DFT results

With EAM (force field), we obtain for CuCo2Al3 (I4/mmm) a cell volume per atom of 13.2 Å^3/atom.